crystal; system; theory; shortest As–Sn bond length, q = 0 [Å]; shortest As–Sn bond length, q = -1 [Å]
tetragonal stannous oxide; As_i center; r2SCAN+rVV10; 2.41; 2.39